DFT results

Crystal & Space group & Functional & Result \\
\hline
YCoIrGe2 & I-4m2 & r²SCAN & mean Bader atomic volume of yttrium 15.1 Å3; mean Bader atomic volume of cobalt 13.3 Å3; mean Bader atomic volume of iridium 21.5 Å3; mean Bader atomic volume of germanium 16.8 Å3 \\
SnSeS & Pmn21 & r²SCAN+rVV10 & mean Bader atomic volume of tin 15.5 Å3; mean Bader atomic volume of selenium 30.5 Å3; mean Bader atomic volume of sulfur 28.6 Å3 \\
C19H19NO & Cc & r²SCAN+rVV10 & mean Bader atomic volume of carbon 9.4 Å3; mean Bader atomic volume of hydrogen 6.7 Å3; mean Bader atomic volume of oxygen 11.8 Å3; mean Bader atomic volume of nitrogen 16.9 Å3 \\
CaLa5Se8 & I-4 & r²SCAN+rVV10 & mean Bader atomic volume of calcium 14.1 Å3; mean Bader atomic volume of lanthanum 21.5 Å3; mean Bader atomic volume of selenium 30.9 Å3 \\